First-principles data

Fe<sub>2</sub>O<sub>7</sub>Rb<sub>2</sub>Zn<sub>4</sub> (P4<sub>2</sub>/mnm) by PBE+U -> net magnetic moment 0.0 μB per atom
AlBN<sub>2</sub> (P3m1), -2.4% equibiaxial strain in (0001) by DFT (PBEsol) -> lowest optical phonon at the zone centre (negative if imaginary) 298.4 cm⁻¹, mean electronic relative permittivity 4.963
ordered W<sub>0.5</sub>Mo<sub>0.5</sub>Al<sub>5</sub> (P312) by DFT (PBEsol) -> formation energy -0.2 eV per atom
hexagonal CsMgCl3 (P63/mmc), +0.75% uniaxial strain along [0001] by PET-MAD-S 1.6 (machine-learned potential) -> volume 29 Å³ per atom
ordered In<sub>0.5</sub>Al<sub>0.5</sub>N (P-6m2) by DFT (PBE) -> mean electron effective mass 0.16 electron masses
CoFe<sub>7</sub>Ni<sub>5</sub>Pd (P4mm) by rSCAN -> net magnetic moment 1.8 μB per atom
AlScO3 (Pm-3m) by MACE-MPA-0 (machine-learned potential) -> formation energy -3.0 eV per atom
N<sub>2</sub>SiZn (P-6m2) by DFT (LDA) (remark: without LO-TO splitting) -> highest zone-center phonon frequency 754 cm⁻¹
In6PAs3Sb2 (P3m1) by DFT (PBE) -> lattice constant a 4.064 Å, lattice constant c 21.05 Å, density 6.551 g/cm³, mean distance to the nearest neighbour 2.862 Å, shortest distance from Sb to its first shell of neighbours 3.108 Å, longest distance from Sb to its first shell of neighbours 3.143 Å
cubic perovskite CsCaF3 (Pm-3m) by SCAN -> volume 18 Å³ per atom
ZrW2Mo (P2/m), +1.5% shear strain between [001] and [010] by DFT (PBE) -> density of states within about 0.2 eV of the Fermi level 0.791 states/eV per atom, mean Fermi velocity 4.893 10⁵ m/s, energy relative to the unstrained cell 0.926 meV/atom, shear stress 1.149 GPa
AuNiSn<sub>8</sub> (C222), uniaxial strain ∥ [010]: -0.75% by DFT (PBEsol) -> calculated band gap 0.0 eV
bct Sn (I4/mmm) by PBE+SOC -> density of states within about 0.2 eV of the Fermi level 0.524 states/eV per atom, mean Fermi velocity 15.05 10⁵ m/s
CoTe (P6<sub>3</sub>/mmc) by DFT (PBE) -> volume 18 Å³ per atom
Ga4P3As (Cm) by GFN1-xTB (tight binding) -> volume 23 Å³ per atom
HfSSe, two-dimensional crystal, -0.5% in-plane biaxial strain by HSE06@PBE -> calculated band gap 1.5 eV